Simulation summary

With r²SCAN-D4//ωB97X-D3(BJ), we obtain for the gas-phase dissociation BMe(NH3) → B(NH3) + CH3 (remark: not checked against measurements) a bond dissociation energy (BDE) at 0 K of 3.47 eV.

With ωB97M-V//ωB97X-D3(BJ), we obtain for the gas-phase dissociation Hdmae → (CH3)2NCH2CH2 + OH (parent molecule: 2-dimethylaminoethanol) (remark: not checked against measurements) a bond dissociation energy (BDE) at 0 K of 4.07 eV.

With r²SCAN-D4//ωB97X-D3(BJ), we obtain for bond scission in a free HfF<sub>3</sub>(NH<sub>3</sub>) molecule to form HfF<sub>3</sub> and NH<sub>3</sub> (remark: not checked against measurements) a bond dissociation energy (BDE) at 0 K of 0.91 eV.

With B2GP-PLYP-D3(BJ)//ωB97X-D3(BJ), we obtain for the dissociation of BiBr<sub>3</sub> into BiBr<sub>2</sub> and Br in the gas phase (remark: not checked against measurements) a bond dissociation energy (BDE) at 0 K of 2.56 eV.

Calculations on the gas-phase dissociation MoCp(CO)2(NO) → Mo(CO)2(NO) + Cp with r²SCAN-D4//ωB97X-D3(BJ) (remark: not checked against measurements; the double hybrid and the other functionals disagree) yield a bond dissociation energy (BDE) at 0 K of 4.81 eV.

Calculations on the dissociation of GeCl<sub>2</sub>Br into GeCl<sub>2</sub> and Br in the gas phase with ωB97M-V//ωB97X-D3(BJ) (remark: not checked against measurements) yield a bond dissociation energy (BDE) at 0 K of 1.26 eV.

With ωB97M-V//ωB97X-D3(BJ), we obtain for the gas-phase dissociation HiPr-amd → iPr-amd + H (parent molecule: N,N'-diisopropylacetamidine) (remark: not checked against measurements) a bond dissociation energy (BDE) at 0 K of 4.07 eV.

With PBE0-D3(BJ)//ωB97X-D3(BJ), we obtain for the dissociation of TiCl(OH)<sub>2</sub> into Ti(OH)<sub>2</sub> and Cl in the gas phase (remark: not checked against measurements) a bond dissociation energy (BDE) at 0 K of 4.82 eV.

With B2GP-PLYP-D3(BJ)//ωB97X-D3(BJ), we obtain for bond scission in a free Mo(OH)<sub>2</sub> molecule to form Mo(OH) and OH (remark: not checked against measurements) a bond dissociation energy (BDE) at 0 K of 4.33 eV.

With ωB97M-V//ωB97X-D3(BJ), we obtain for the gas-phase dissociation InH2(NMe2) → InH(NMe2) + H (remark: not checked against measurements) a bond dissociation energy (BDE) at 0 K of 3.10 eV.

With r²SCAN-D4//ωB97X-D3(BJ), we obtain for the gas-phase dissociation InH2(SiMe3) → InH2 + SiMe3 (remark: not checked against measurements) a bond dissociation energy (BDE) at 0 K of 2.45 eV.

With ωB97M-V//ωB97X-D3(BJ), we obtain for the dissociation of ZrHF<sub>3</sub> into ZrHF<sub>2</sub> and F in the gas phase (remark: not checked against measurements) a bond dissociation energy (BDE) at 0 K of 6.83 eV.